r2SCAN ΔSCF predicts that a Ga atom (neighbours O at 1.80, 1.81 and 1.84 Å; H at 1.70 Å; nearest metal Zn at 3.02 Å; 1.7 Å from the defect) at an O vacancy holding one H (charge -1; as H on metal; the missing O was bonded to 1 In, 1 Ga and 2 Zn; nearest metals Ga at 1.9 Å, Zn at 2.1 Å, In at 2.3 Å, Ga at 2.4 Å and Zn at 2.5 Å) in amorphous InGaZnO4 (cooled at 270 K/ps) (remark: not checked against measurements; a learned potential made the glass; metals trap two of the electrons, and in HSE06 such forms are almost never as stable as charge +1; without the cell's charged background, about 0.2 eV higher per unit of positive charge) has a Ga 2p core-level binding energy shift relative to the Ga average in the defect-free film of -0.16 eV.
r2SCAN ΔSCF on HSE06 geometries predicts that a Ga atom (bonded to 5 O at 1.84 to 2.26 Å; 1.8 Å into the amorphous InGaZn4O7 from the interface) in a stack of amorphous HfO2 on an amorphous InGaZn4O7 substrate (remark: atoms' shifts narrowly missed their lab check; one small model of the interface) has an EB − ⟨EB⟩ for Ga 2p (average taken inside the amorphous InGaZn4O7) of -0.44 eV.
HSE06 ΔSCF on r2SCAN geometries predicts that a vacancy of Ga in CuAu-I ordered InGaAs2 (space group P-4m2) (In and Ga in alternate (001) planes (the real alloy is mostly random), charge -3, atom: Ga with 4 As at 2.42 to 2.52 Å, 4.1 Å from the defect) (remark: such values missed their lab check, which had only other elements; one k-point can split like atoms by about 0.3 eV) has a Ga 2p XPS chemical shift relative to the defect-free host of -0.82 eV.
LAK ΔSCF on r2SCAN geometries predicts that a Ga atom (neighbours O at 1.82, 1.82, 1.89 and 1.89 Å; nearest metal In at 3.04 Å) in amorphous InGaZnO_x (In/Ga/Zn molar ratio 10/1/1) (undefected host, quenched structure no. 1) (remark: not checked against measurements; a learned potential made the glass) has a Ga 2p core-level binding energy shift relative to the Ga average in the defect-free film of 0.43 eV.
r2SCAN ΔSCF on HSE06 geometries gives a Ga atom (bonded to 3 N at 1.90 to 1.93 Å; 1.9 Å from the defect's centre; 0.8 Å into the GaN from the interface at the Ga face (0001) of GaN) at an N vacancy (charge +1; 1.4 Å into the GaN from the interface at the Ga face (0001) of GaN) in a stack of Si3N4 on polar GaN surfaces (remark: atoms' shifts narrowly missed their lab check; one small model of the interface) a ΔEB(Ga 2p) relative to the same atom in the defect-free system of 0.62 eV.
r2SCAN ΔSCF predicts that a Ga atom (neighbours O at 1.82, 1.84, 1.85 and 1.90 Å; nearest metal Ga at 3.11 Å) in amorphous InGaZnO_x (In/Ga/Zn molar ratio 2/3/1) (undefected host, quenched structure no. 1) (remark: not checked against measurements; a learned potential made the glass) has a Ga 2p core-level binding energy shift relative to the Ga average in the defect-free film of -0.15 eV.
r2SCAN ΔSCF gives a Ga atom (with a share of the trapped electrons; neighbours O at 1.87, 1.87 and 1.90 Å; nearest metal Ga at 2.58 Å; 1.6 Å from the defect) at an O vacancy (charge 0; the missing O was bonded to 1 In and 2 Ga; nearest metals Ga at 1.6 Å, Ga at 1.9 Å, In at 2.0 Å, Ga at 3.2 Å and In at 3.2 Å) in In-Ga-O in the amorphous phase (In:Ga at. ratio 3:1) (remark: not checked against measurements; a learned potential made the glass) a Ga 2p core-level binding energy shift relative to the Ga average in the defect-free film of -0.24 eV.
HSE06 ΔSCF on r2SCAN geometries gives a Ga atom (with a share of the trapped electrons; neighbours O at 1.86, 1.87 and 1.94 Å; nearest metal In at 2.53 Å; 2.6 Å from the defect) at interstitial H (charge -1; as a hydroxyl; nearest metals Ga at 2.6 Å, In at 2.6 Å, In at 2.6 Å, In at 2.7 Å and In at 3.2 Å) in In-Ga-O in the amorphous phase (In:Ga at. ratio 1:1) (remark: not checked against measurements; a learned potential made the glass; it may ionize in a larger cell; metals trap two of the electrons, and in HSE06 such forms are almost never as stable as charge +1; without the cell's charged background, about 0.2 eV higher per unit of positive charge) a Ga 2p core-level binding energy shift relative to the Ga average in the defect-free film of -0.74 eV.
r2SCAN ΔSCF predicts that a Ga atom (neighbours O at 1.81, 1.84, 1.86 and 1.90 Å; nearest metal Zn at 2.83 Å) in Ga-Zn-O in the amorphous phase (Ga:Zn at. ratio 2:1) (undefected host, quenched structure no. 1) (remark: not checked against measurements; a learned potential made the glass) has a Ga 2p core-level binding energy shift relative to the Ga average in the defect-free film of -0.22 eV.
HSE06 ΔSCF on r2SCAN geometries gives a Ga atom (with a share of the trapped electrons; neighbours O at 1.84, 1.91 and 1.92 Å; nearest metal In at 2.84 Å; 1.83 Å from the defect) at an O vacancy (charge 0; the missing O was bonded to 2 In, 1 Ga and 1 Zn; nearest metals Ga at 1.8 Å, In at 2.1 Å, In at 2.1 Å, Zn at 2.5 Å and Ga at 3.5 Å) in amorphous InGaZnO_x (In/Ga/Zn molar ratio 5/1/3) (remark: not checked against measurements; a learned potential made the glass) a Ga 2p core-level binding energy shift relative to the Ga average in the defect-free film of -0.38 eV.
r2SCAN ΔSCF gives a Ga atom (with a share of the trapped electrons; neighbours O at 1.89, 1.92 and 1.97 Å; nearest metal Ga at 2.41 Å; 1.69 Å from the defect) at an O vacancy holding one H (charge -1; as H on metal; the missing O was bonded to 1 In, 2 Ga and 1 Zn; nearest metals Ga at 1.7 Å, Ga at 1.7 Å, Zn at 1.9 Å, In at 2.6 Å and Ga at 3.2 Å) in amorphous In-Ga-Zn oxide (In:Ga:Zn = 1:3:6) (remark: not checked against measurements; a learned potential made the glass; metals trap two of the electrons, and in HSE06 such forms are almost never as stable as charge +1; without the cell's charged background, about 0.2 eV higher per unit of positive charge) a Ga 2p core-level binding energy shift relative to the Ga average in the defect-free film of -0.20 eV.
LAK ΔSCF on r2SCAN geometries predicts that a Ga atom (with a share of the trapped electrons; neighbours O at 1.89, 1.94 and 1.97 Å; nearest metal Zn at 2.36 Å; 2.51 Å from the defect) at interstitial H (charge -1; as a hydroxyl; nearest metals Ga at 2.3 Å, Ga at 2.5 Å, Ga at 2.6 Å, Zn at 3.1 Å and Zn at 3.1 Å) in Ga-Zn-O in the amorphous phase (Ga:Zn at. ratio 1:2) (remark: not checked against measurements; a learned potential made the glass; metals trap two of the electrons, and in HSE06 such forms are almost never as stable as charge +1; without the cell's charged background, about 0.2 eV higher per unit of positive charge) has a Ga 2p core-level binding energy shift relative to the Ga average in the defect-free film of -0.83 eV.
LAK ΔSCF on r2SCAN geometries predicts that a Ga atom (neighbours O at 1.77, 1.85, 1.87 and 1.89 Å; nearest metal Zn at 2.78 Å; 3.78 Å from the defect) at interstitial H (charge +1; as a hydroxyl; nearest metals In at 2.4 Å, In at 2.6 Å, Ga at 2.6 Å, Ga at 2.6 Å and Zn at 2.7 Å) in amorphous In-Ga-Zn oxide (In:Ga:Zn = 3:2:1) (remark: not checked against measurements; a learned potential made the glass; without the cell's charged background, about 0.2 eV higher per unit of positive charge) has a Ga 2p core-level binding energy shift relative to the Ga average in the defect-free film of 0.32 eV.
HSE06 ΔSCF on r2SCAN geometries predicts that a Ga atom (neighbours O at 1.80, 1.81, 1.86 and 1.86 Å; nearest metal Ga at 3.12 Å) in amorphous InGaZnO_x (In/Ga/Zn molar ratio 2/1/2) (undefected host, quenched structure no. 1) (remark: not checked against measurements; a learned potential made the glass) has a Ga 2p core-level binding energy shift relative to the Ga average in the defect-free film of -0.30 eV.
HSE06 ΔSCF on r2SCAN geometries predicts that a random atom in amorphous InGaZnO_x (In/Ga/Zn molar ratio 1/4/1) (no defects) (remark: not checked against measurements; a learned potential made the glass) has a mean Ga 2p core-level binding-energy shift over 4 sites (relative to the Ga mean in the defect-free film) of -0.07 eV, a lowest Ga 2p core-level shift among 4 sites, relative to the mean Ga 2p binding energy of the defect-free film of -0.27 eV, a ΔBE(Ga 2p) relative to the Ga mean in the defect-free film (max of 4 sites) of 0.02 eV, a Ga 2p binding energy shift scatter (1σ, 4 sites) of 0.13 eV, a mean In 3d core-level binding-energy shift over 4 sites (relative to the In mean in the defect-free film) of -0.15 eV and a lowest In 3d core-level shift among 4 sites, relative to the mean In 3d binding energy of the defect-free film of -0.46 eV.
HSE06 ΔSCF gives a Ga atom (bonded to 3 O at 1.81 to 1.90 Å and 1 N at 2.03 Å; 5.4 Å from the defect's centre; 1.2 Å into the amorphous SiO2 from the interface at the N face (000-1) of GaN) at interstitial H (charge +1; 2.4 Å into the amorphous SiO2 from the interface at the N face (000-1) of GaN) in a stack of SiO2 on polar GaN surfaces (remark: atoms' shifts narrowly missed their lab check; one small model of the interface; includes this model's interface dipole) a ΔEB(Ga 2p) with respect to the mean EB inside the GaN without the defect of 0.92 eV.
HSE06 ΔSCF on r2SCAN geometries gives H at an interstitial site in GaAs (charge +1, atom: Ga with 1 H at 1.87 Å and 3 As at 2.40 Å, 1.9 Å from the defect) (remark: such values missed their lab check, which had only other elements; one k-point can split like atoms by about 0.3 eV) a Ga 2p XPS chemical shift relative to the defect-free host of 0.80 eV.
HSE06 ΔSCF on r2SCAN geometries gives a Ga atom (neighbours O at 1.82, 1.82, 1.83 and 1.95 Å; nearest metal In at 3.08 Å) in amorphous In-Ga oxide (In:Ga = 2:1) (defect-free, quenched sample 2) (remark: not checked against measurements; a learned potential made the glass) a Ga 2p core-level binding energy shift relative to the Ga average in the defect-free film of -0.03 eV.
r2SCAN ΔSCF predicts that Ga on Zn's site next to N on O's site in wurtzite ZnO (space group P63mc) (charge 0, atom: Ga with 1 N at 1.84 Å and 3 O at 1.90 to 1.91 Å, part of the defect) (remark: such values missed their lab check, which had only other elements) has a Ga 2p core-level shift with respect to Ga_Zn in the +1 charge state of -1.08 eV, an initial-state term of ΔEB(Ga 2p) (reference: Ga on the Zn site, defect charge +1) of -0.93 eV and a Ga 2p XPS shift due to final-state effects (referenced to gallium substituting for zinc in the +1 charge state) of -0.15 eV.
r2SCAN ΔSCF on HSE06 geometries predicts that a Ga atom (bonded to 4 O at 1.86 to 1.93 Å; 2.0 Å from the defect's centre; 0.9 Å into the amorphous Al2O3 from the interface) at an O vacancy with added 2 H (charge +2; 0.9 Å into the amorphous InGa3Zn2O8 from the interface) in a stack of amorphous Al2O3 on an amorphous InGa3Zn2O8 substrate (remark: atoms' shifts narrowly missed their lab check; one small model of the interface; includes a wider rearrangement of the stack) has a ΔEB(Ga 2p) relative to the same atom in the defect-free system of 0.29 eV.
HSE06 ΔSCF on r2SCAN geometries gives a Ga atom (neighbours O at 1.92, 1.94, 1.98 and 2.02 Å; H at 1.58 Å; nearest metal Ga at 3.00 Å; 1.58 Å from the defect) at interstitial H (charge -1; as H on metal; nearest metals Ga at 1.6 Å, Ga at 2.5 Å, Ga at 2.6 Å, Ga at 2.8 Å and Ga at 3.7 Å) in amorphous Ga2O3 (remark: not checked against measurements; a learned potential made the glass; usually not the lowest form at this charge; includes a lasting rearrangement of the glass; without the cell's charged background, about 0.2 eV higher per unit of positive charge) a Ga 2p core-level binding energy shift relative to the Ga average in the defect-free film of -0.53 eV.
HSE06 ΔSCF on r2SCAN geometries gives a Ga atom (neighbours O at 1.85, 1.87, 1.93, 1.97 and 2.02 Å; nearest metal Ga at 2.99 Å) in amorphous InGaZnO_x (In/Ga/Zn molar ratio 2/1/1) (undefected host, quenched structure no. 2) (remark: not checked against measurements; a learned potential made the glass) a Ga 2p core-level binding energy shift relative to the Ga average in the defect-free film of -0.14 eV.
LAK ΔSCF on r2SCAN geometries predicts that a Ga atom (neighbours O at 1.86, 1.87, 1.92 and 1.96 Å; nearest metal Ga at 2.87 Å; 2.26 Å from the defect) at an O vacancy (charge +2; the missing O was bonded to 1 In and 2 Ga; nearest metals Ga at 2.3 Å, In at 2.3 Å, Ga at 2.8 Å, Ga at 3.2 Å and Ga at 3.2 Å) in amorphous In-Ga-Zn oxide (In:Ga:Zn = 1:3:2) (remark: not checked against measurements; a learned potential made the glass; without the cell's charged background, about 0.2 eV higher per unit of positive charge) has a Ga 2p core-level binding energy shift relative to the Ga average in the defect-free film of 0.89 eV.
r2SCAN ΔSCF predicts that a Ga atom (neighbours O at 1.80, 1.83, 1.87 and 1.91 Å; nearest metal In at 2.93 Å) in amorphous InGaZnO_x (In/Ga/Zn molar ratio 4/2/3) (undefected host, quenched structure no. 6) (remark: not checked against measurements; a learned potential made the glass) has a Ga 2p core-level binding energy shift relative to the Ga average in the defect-free film of 0.11 eV.
r2SCAN ΔSCF gives a Ga atom (neighbours O at 1.83, 1.84, 1.84 and 1.92 Å; nearest metal Zn at 2.74 Å) in Ga-Zn-O in the amorphous phase (Ga:Zn at. ratio 1:1) (undefected host, quenched structure no. 2) (remark: not checked against measurements; a learned potential made the glass) a Ga 2p core-level binding energy shift relative to the Ga average in the defect-free film of 0.05 eV.
LAK ΔSCF on r2SCAN geometries predicts that a Ga atom (neighbours O at 1.81, 1.85, 1.89 and 1.90 Å; nearest metal In at 3.29 Å) in amorphous In-Ga-Zn oxide (In:Ga:Zn = 3:1:2) (defect-free, quenched sample 5) (remark: not checked against measurements; a learned potential made the glass) has a Ga 2p core-level binding energy shift relative to the Ga average in the defect-free film of -0.03 eV.
r2SCAN ΔSCF gives a Ga atom (neighbours O at 1.85, 1.94, 2.05 and 2.10 Å; H at 1.59 Å; nearest metal Zn at 3.14 Å; 1.59 Å from the defect) at interstitial H (charge -1; as H on metal; nearest metals Ga at 1.6 Å, Ga at 2.4 Å, Zn at 2.4 Å, Zn at 2.9 Å and In at 3.2 Å) in amorphous InGaZnO_x (In/Ga/Zn molar ratio 5/1/6) (remark: not checked against measurements; a learned potential made the glass; usually not the lowest form at this charge; without the cell's charged background, about 0.2 eV higher per unit of positive charge) a Ga 2p core-level binding energy shift relative to the Ga average in the defect-free film of -0.35 eV.
r2SCAN ΔSCF predicts that a Ga atom (neighbours O at 1.83, 1.87 and 1.88 Å; H at 1.59 Å; nearest metal In at 2.86 Å; 1.59 Å from the defect) at an O vacancy holding two H (charge +2; as one H on metal and a hydroxyl; the missing O was bonded to 1 In and 2 Ga; nearest metals Ga at 1.8 Å, In at 2.1 Å, Ga at 2.2 Å, In at 3.3 Å and Ga at 3.6 Å) in In-Ga-O in the amorphous phase (In:Ga at. ratio 1:2) (remark: not checked against measurements; a learned potential made the glass; the structure isn't a minimum in HSE06; without the cell's charged background, about 0.2 eV higher per unit of positive charge) has a Ga 2p core-level binding energy shift relative to the Ga average in the defect-free film of -0.04 eV.
HSE06 ΔSCF predicts that a Ga atom (bonded to 6 O at 1.94 to 2.08 Å; 7.0 Å into the β-Ga2O3 from the interface) in a stack of a-Al2O3 on (-201)-oriented β-Ga2O3 (remark: atoms' shifts narrowly missed their lab check; one small model of the interface; the glass has partly ordered) has a Ga 2p core-level shift relative to the mean binding energy inside the β-Ga2O3 of -0.04 eV.
HSE06 ΔSCF on r2SCAN geometries gives a pair made of P replacing N and interstitial N in GaN (charge -1, atom: Ga with 3 N at 1.93 to 1.96 Å and 1 P at 2.14 Å, 2.1 Å from the defect) (remark: such values missed their lab check, which had only other elements) a Ga 2p XPS chemical shift relative to the defect-free host of -0.76 eV.
r2SCAN ΔSCF predicts that a Ga atom (with a share of the trapped electrons; neighbours O at 1.85, 1.92 and 1.97 Å; nearest metal Zn at 2.44 Å; 1.44 Å from the defect) at an O vacancy holding one H (charge -1; as H on metal; the missing O was bonded to 3 Ga; nearest metals Ga at 1.4 Å, Zn at 2.0 Å, Ga at 2.3 Å, Zn at 3.0 Å and Ga at 3.2 Å) in amorphous InGaZnO_x (In/Ga/Zn molar ratio 1/2/1) (remark: not checked against measurements; a learned potential made the glass; metals trap two of the electrons, and in HSE06 such forms are almost never as stable as charge +1; without the cell's charged background, about 0.2 eV higher per unit of positive charge) has a Ga 2p core-level binding energy shift relative to the Ga average in the defect-free film of -0.57 eV.
LAK ΔSCF on r2SCAN geometries predicts that a Ga atom (neighbours O at 1.80, 1.85, 1.87 and 1.88 Å; nearest metal Zn at 3.02 Å) in amorphous In-Ga-Zn oxide (In:Ga:Zn = 2:2:1) (defect-free, quenched sample 7) (remark: not checked against measurements; a learned potential made the glass) has a Ga 2p core-level binding energy shift relative to the Ga average in the defect-free film of -0.51 eV.